{"compound": "BaSeO4", "space_group": "Pnma", "method": "G0W0 from r2SCAN (with r2SCAN's spin-orbit coupling added)", "calculated lowest direct G₀W₀ quasiparticle gap including SOC [eV]": 7.52, "calculated energy difference between the lowest direct and fundamental quasiparticle gaps (G₀W₀ including spin–orbit coupling) [eV]": 0.04}
{"compound": "cubic KMgF3(100)/trigonal La2O3(0001)", "method": "r2SCAN+rVV10", "ideal work of separation [J m⁻²]": 0.819, "minimum distance across the interface d_min [Å]": 2.01, "interface dipole [eV]": 0.0197}